{"compound": "Mn2CrTe4", "space_group": "Imma", "method": "r²SCAN+rVV10", "bare plasma frequency ω_pl [eV]": 2.73, "Fermi velocity v_F (rms) [×10⁵ m/s]": 4.61, "figure of merit ρ_0λ [×10⁻¹⁶ Ω m²]": 33.3, "plasma frequency along the direction where it is lowest [eV]": 2.55, "plasma frequency along the direction where it is highest [eV]": 2.95, "ρλ product along the best axis [×10⁻¹⁶ Ω m²]": 28.5}
{"compound": "Y2Ni3PdSi4", "space_group": "P-4m2", "method": "r²SCAN", "bare plasma frequency ω_pl [eV]": 4.93, "Fermi velocity v_F (rms) [×10⁵ m/s]": 5.45, "figure of merit ρ_0λ [×10⁻¹⁶ Ω m²]": 11.4, "plasma frequency along the direction where it is lowest [eV]": 4.14, "plasma frequency along the direction where it is highest [eV]": 5.29, "ρλ product along the best axis [×10⁻¹⁶ Ω m²]": 9.75}
{"compound": "LaRhSi2", "space_group": "Cmcm", "method": "r²SCAN", "bare plasma frequency ω_pl [eV]": 4.63, "Fermi velocity v_F (rms) [×10⁵ m/s]": 5.84, "figure of merit ρ_0λ [×10⁻¹⁶ Ω m²]": 14.2, "plasma frequency along the direction where it is lowest [eV]": 2.66, "plasma frequency along the direction where it is highest [eV]": 5.70, "ρλ product along the best axis [×10⁻¹⁶ Ω m²]": 9.61}
{"compound": "Sc2CoPdC", "space_group": "P4/mmm", "method": "r²SCAN", "bare plasma frequency ω_pl [eV]": 3.68, "Fermi velocity v_F (rms) [×10⁵ m/s]": 3.82, "figure of merit ρ_0λ [×10⁻¹⁶ Ω m²]": 15.6, "plasma frequency along the direction where it is lowest [eV]": 3.39, "plasma frequency along the direction where it is highest [eV]": 4.19, "ρλ product along the best axis [×10⁻¹⁶ Ω m²]": 13.8}
{"compound": "La8Ir5Cu", "space_group": "I-4", "method": "r²SCAN", "bare plasma frequency ω_pl [eV]": 1.39, "Fermi velocity v_F (rms) [×10⁵ m/s]": 3.48, "figure of merit ρ_0λ [×10⁻¹⁶ Ω m²]": 98.5, "plasma frequency along the direction where it is lowest [eV]": 1.24, "plasma frequency along the direction where it is highest [eV]": 1.46, "ρλ product along the best axis [×10⁻¹⁶ Ω m²]": 90.4}
{"compound": "Ta4AlB", "space_group": "P4/mcc", "method": "r²SCAN", "bare plasma frequency ω_pl [eV]": 3.74, "Fermi velocity v_F (rms) [×10⁵ m/s]": 4.34, "figure of merit ρ_0λ [×10⁻¹⁶ Ω m²]": 15.9, "plasma frequency along the direction where it is lowest [eV]": 2.97, "plasma frequency along the direction where it is highest [eV]": 4.94, "ρλ product along the best axis [×10⁻¹⁶ Ω m²]": 9.78}
{"compound": "LaNi4Si4", "space_group": "I4/m", "method": "r²SCAN", "bare plasma frequency ω_pl [eV]": 3.03, "Fermi velocity v_F (rms) [×10⁵ m/s]": 3.62, "figure of merit ρ_0λ [×10⁻¹⁶ Ω m²]": 20.7, "plasma frequency along the direction where it is lowest [eV]": 2.87, "plasma frequency along the direction where it is highest [eV]": 3.11, "ρλ product along the best axis [×10⁻¹⁶ Ω m²]": 19.7}
{"compound": "ordered SrMg0.5Zn3.5", "space_group": "P-4m2", "method": "r²SCAN", "bare plasma frequency ω_pl [eV]": 5.68, "Fermi velocity v_F (rms) [×10⁵ m/s]": 7.15, "figure of merit ρ_0λ [×10⁻¹⁶ Ω m²]": 11.4, "plasma frequency along the direction where it is lowest [eV]": 4.83, "plasma frequency along the direction where it is highest [eV]": 6.06, "ρλ product along the best axis [×10⁻¹⁶ Ω m²]": 9.63}
{"compound": "SrNiPu2N4", "space_group": "Cmcm", "method": "r²SCAN", "bare plasma frequency ω_pl [eV]": 1.24, "Fermi velocity v_F (rms) [×10⁵ m/s]": 1.54, "figure of merit ρ_0λ [×10⁻¹⁶ Ω m²]": 53.1, "plasma frequency along the direction where it is lowest [eV]": 0.54, "plasma frequency along the direction where it is highest [eV]": 1.74, "ρλ product along the best axis [×10⁻¹⁶ Ω m²]": 28.2}
{"compound": "Ca2Pd5Sn", "space_group": "I4mm", "method": "r²SCAN", "bare plasma frequency ω_pl [eV]": 2.48, "Fermi velocity v_F (rms) [×10⁵ m/s]": 4.05, "figure of merit ρ_0λ [×10⁻¹⁶ Ω m²]": 36.7, "plasma frequency along the direction where it is lowest [eV]": 1.57, "plasma frequency along the direction where it is highest [eV]": 2.83, "ρλ product along the best axis [×10⁻¹⁶ Ω m²]": 27.3}
{"compound": "BiIn4Te3", "space_group": "I4/mmm", "method": "r²SCAN+rVV10", "bare plasma frequency ω_pl [eV]": 6.06, "Fermi velocity v_F (rms) [×10⁵ m/s]": 11.5, "figure of merit ρ_0λ [×10⁻¹⁶ Ω m²]": 15.5, "plasma frequency along the direction where it is lowest [eV]": 5.79, "plasma frequency along the direction where it is highest [eV]": 6.20, "ρλ product along the best axis [×10⁻¹⁶ Ω m²]": 14.6}
{"compound": "YCu2Zn2", "space_group": "P4/nmm", "method": "r²SCAN", "bare plasma frequency ω_pl [eV]": 6.02, "Fermi velocity v_F (rms) [×10⁵ m/s]": 6.97, "figure of merit ρ_0λ [×10⁻¹⁶ Ω m²]": 9.78, "plasma frequency along the direction where it is lowest [eV]": 4.87, "plasma frequency along the direction where it is highest [eV]": 6.52, "ρλ product along the best axis [×10⁻¹⁶ Ω m²]": 8.31}
{"compound": "Ni12Pd2Ge7", "space_group": "P-6", "method": "r²SCAN", "bare plasma frequency ω_pl [eV]": 3.69, "Fermi velocity v_F (rms) [×10⁵ m/s]": 4.42, "figure of merit ρ_0λ [×10⁻¹⁶ Ω m²]": 16.5, "plasma frequency along the direction where it is lowest [eV]": 3.37, "plasma frequency along the direction where it is highest [eV]": 4.26, "ρλ product along the best axis [×10⁻¹⁶ Ω m²]": 11.6}
{"compound": "ordered BaIn0.5Al0.5", "space_group": "Amm2", "method": "r²SCAN", "bare plasma frequency ω_pl [eV]": 1.50, "Fermi velocity v_F (rms) [×10⁵ m/s]": 1.91, "figure of merit ρ_0λ [×10⁻¹⁶ Ω m²]": 45.6, "plasma frequency along the direction where it is lowest [eV]": 1.14, "plasma frequency along the direction where it is highest [eV]": 1.84, "ρλ product along the best axis [×10⁻¹⁶ Ω m²]": 31.9}
{"compound": "AgCu2GeS4", "space_group": "I-42m", "method": "r²SCAN", "bare plasma frequency ω_pl [eV]": 2.46, "Fermi velocity v_F (rms) [×10⁵ m/s]": 2.33, "figure of merit ρ_0λ [×10⁻¹⁶ Ω m²]": 21.4, "plasma frequency along the direction where it is lowest [eV]": 2.29, "plasma frequency along the direction where it is highest [eV]": 2.54, "ρλ product along the best axis [×10⁻¹⁶ Ω m²]": 19.9}
{"compound": "Sc5Ni2Si", "space_group": "I4/mcm", "method": "r²SCAN", "bare plasma frequency ω_pl [eV]": 2.04, "Fermi velocity v_F (rms) [×10⁵ m/s]": 1.75, "figure of merit ρ_0λ [×10⁻¹⁶ Ω m²]": 22.9, "plasma frequency along the direction where it is lowest [eV]": 1.84, "plasma frequency along the direction where it is highest [eV]": 2.38, "ρλ product along the best axis [×10⁻¹⁶ Ω m²]": 18.8}
{"compound": "Y3NbFe8", "space_group": "R3m", "method": "r²SCAN", "bare plasma frequency ω_pl [eV]": 2.33, "Fermi velocity v_F (rms) [×10⁵ m/s]": 3.41, "figure of merit ρ_0λ [×10⁻¹⁶ Ω m²]": 34.3, "plasma frequency along the direction where it is lowest [eV]": 2.24, "plasma frequency along the direction where it is highest [eV]": 2.37, "ρλ product along the best axis [×10⁻¹⁶ Ω m²]": 32.7}
{"compound": "Y8RhGe3Te4", "space_group": "R-3m", "method": "r²SCAN+rVV10", "bare plasma frequency ω_pl [eV]": 1.89, "Fermi velocity v_F (rms) [×10⁵ m/s]": 2.78, "figure of merit ρ_0λ [×10⁻¹⁶ Ω m²]": 40.6, "plasma frequency along the direction where it is lowest [eV]": 1.88, "plasma frequency along the direction where it is highest [eV]": 1.90, "ρλ product along the best axis [×10⁻¹⁶ Ω m²]": 39.8}
{"compound": "LaZrIn6", "space_group": "P4/mmm", "method": "r²SCAN", "bare plasma frequency ω_pl [eV]": 4.85, "Fermi velocity v_F (rms) [×10⁵ m/s]": 7.49, "figure of merit ρ_0λ [×10⁻¹⁶ Ω m²]": 17.4, "plasma frequency along the direction where it is lowest [eV]": 4.76, "plasma frequency along the direction where it is highest [eV]": 4.89, "ρλ product along the best axis [×10⁻¹⁶ Ω m²]": 16.8}
{"compound": "Sc2Hf2Sn2N", "space_group": "I4/mmm", "method": "r²SCAN", "bare plasma frequency ω_pl [eV]": 2.83, "Fermi velocity v_F (rms) [×10⁵ m/s]": 3.07, "figure of merit ρ_0λ [×10⁻¹⁶ Ω m²]": 20.5, "plasma frequency along the direction where it is lowest [eV]": 2.68, "plasma frequency along the direction where it is highest [eV]": 2.90, "ρλ product along the best axis [×10⁻¹⁶ Ω m²]": 19.4}
{"compound": "Mn3Pd4Pt", "space_group": "Cmmm", "method": "r²SCAN", "bare plasma frequency ω_pl [eV]": 4.43, "Fermi velocity v_F (rms) [×10⁵ m/s]": 5.44, "figure of merit ρ_0λ [×10⁻¹⁶ Ω m²]": 15.4, "plasma frequency along the direction where it is lowest [eV]": 4.14, "plasma frequency along the direction where it is highest [eV]": 4.58, "ρλ product along the best axis [×10⁻¹⁶ Ω m²]": 14.9}
{"compound": "HfRh6Zn5", "space_group": "Cmmm", "method": "r²SCAN", "bare plasma frequency ω_pl [eV]": 4.70, "Fermi velocity v_F (rms) [×10⁵ m/s]": 5.75, "figure of merit ρ_0λ [×10⁻¹⁶ Ω m²]": 13.2, "plasma frequency along the direction where it is lowest [eV]": 4.20, "plasma frequency along the direction where it is highest [eV]": 5.42, "ρλ product along the best axis [×10⁻¹⁶ Ω m²]": 10.4}
{"compound": "W3CoB3", "space_group": "Cmcm", "method": "r²SCAN", "bare plasma frequency ω_pl [eV]": 3.06, "Fermi velocity v_F (rms) [×10⁵ m/s]": 3.05, "figure of merit ρ_0λ [×10⁻¹⁶ Ω m²]": 18.0, "plasma frequency along the direction where it is lowest [eV]": 2.66, "plasma frequency along the direction where it is highest [eV]": 3.41, "ρλ product along the best axis [×10⁻¹⁶ Ω m²]": 14.3}
{"compound": "La2ZnGa", "space_group": "Fm-3m", "method": "r²SCAN", "bare plasma frequency ω_pl [eV]": 3.31, "Fermi velocity v_F (rms) [×10⁵ m/s]": 3.44, "figure of merit ρ_0λ [×10⁻¹⁶ Ω m²]": 20.0}